Within HSE06, the (110) AlIn₂P₃ surface [Cmc2₁, orthorhombic] (film thickness 8.0 Å) is found to have a theoretical minimum direct energy gap of 2.532 eV.